Computed values

With r2SCAN, we obtain for a vacancy of Ge next to interstitial O in zinc-blende SiGe (space group F-43m) (an ordered alloy, charge 0, C2v symmetry, atom: the defect's O, with 2 Si as neighbours) a bond angle Si-O-Si of 153 degrees.